formula & case & theory & ionization potential [eV] \\
\hline
ZrMoS4 & two-dimensional (2D) nanosheet, +2% biaxial strain in its plane & PBE & 6.25 \\